Computed values

- La3Sn (Pm-3m): r²SCAN+rVV10 energy above competing phases -20 meV/atom, states at Fermi level 1.39 per eV per atom